Simulation summary

Within DFT-HSE06, a thin film exposing the (010) face of V3W3Cr2 (about 8 Å thick ({110} on the underlying tetragonal axes), with Ta for the outermost V) is found to have an E_vac − E_F of 4.98 eV. Within DFT (LDA), a (110) film of WIr (about 8 Å thick ({100} on the underlying cubic axes)) is found to have an E_vac − E_F of 5.16 eV. The (100) surface of Nb8Mn (space group I4/mmm) (19.3 Å film) was studied in optB88-vdW, where its E_vac − E_F equals 3.37 eV. Within DFT-PBEsol, the (11-20) surface of MnFe2Ni (space group P-6m2) (7.3 Å film) (remark: doubtful) is found to have an E_vac − E_F of 4.27 eV. Within DFT-PBEsol, a thin film exposing the (100) face of Ta2Al3 (about 9 Å thick, with Cu for the outermost Al) is found to have an E_vac − E_F of 4.19 eV. The (110) surface of ordered Hf0.5Ti0.5Ge2 (space group C2/m) (5.9 Å film) was studied in DFT-PBEsol, where its E_vac − E_F equals 4.17 eV. Within DFT (LDA), the (10-11) surface of HgBi2 (space group P-3m1) (9.4 Å film) is found to have an E_vac − E_F of 4.20 eV. Within DFT-PBEsol, the (101) surface of Hf5Fe4Zn (space group P4/mmm) (12.2 Å film) is found to have an E_vac − E_F of 4.08 eV. The (010) surface of La5Sn2Ge (space group Pbam) (6.3 Å film) was studied in DFT-r2SCAN, where its E_vac − E_F equals 2.47 eV. Within SCAN+rVV10, the (11-20) surface of AlSnS2 (space group R-3m) (8.6 Å film) is found to have an E_vac − E_F of 5.41 eV. Within rVV10, a two-dimensional crystal of V2Se3 (space group C2/m) (1 layer) is found to have an E_vac − E_F of 5.11 eV. The (001) surface of Ir2RhAl8 (space group Immm) (17.1 Å film) was studied in DFT-r2SCAN, where its E_vac − E_F equals 4.69 eV. Within GAM, the (11-20) surface of CoPdSi4 (space group R-3m) (3.9 Å film) is found to have an E_vac − E_F of 4.54 eV. Within HISS, the (100) surface of SrCuO2 (space group Cmcm) (5.4 Å film) is found to have an E_vac − E_F of 2.87 eV. Within r2SCAN+SOC, the (111) surface of UIr3 (space group Pm-3m) (6.9 Å film) is found to have an E_vac − E_F of 4.27 eV. A (101) film of ZrRh5Al4 (about 9 Å thick (on the ordered crystal's own axes), with In for the outermost Al) was studied in DFT-r2SCAN, where its E_vac − E_F equals 3.93 eV. Within DFT-HSE06, the (11-20) surface of Nb4AlSiC2 (space group P-6m2) (4.7 Å film) is found to have an E_vac − E_F of 3.84 eV. Within DFT-r2SCAN, the (10-11) surface of Rh2Ni3 (space group R-3m) (4.5 Å film) (remark: doubtful) is found to have an E_vac − E_F of 4.67 eV. The (11-20) surface of CaMgAu2 (space group R-3m) (9.3 Å film) was studied in DFT-r2SCAN, where its E_vac − E_F equals 3.66 eV. Within DFT-r2SCAN, the (111) surface of pyrite-type PtO2 (8.5 Å film) is found to have an E_vac − E_F of 6.85 eV. The (100) surface of Sc2Cu2Sn (space group P4/mbm) (3.5 Å film) was studied in DFT-PBEsol, where its E_vac − E_F equals 3.67 eV. The (10-10) surface of LaY2In6 (space group P6/mmm) (7.4 Å film) was studied in DFT-PBEsol, where its E_vac − E_F equals 4.14 eV. Within DFT-PBEsol, the (100) surface of LaNiSiN (space group P4/nmm) (9.5 Å film) is found to have an E_vac − E_F of 3.13 eV. The (010) surface of Zr3CoBi (space group P2_1/m) (7.9 Å film) was studied in DFT-PBEsol, where its E_vac − E_F equals 3.70 eV.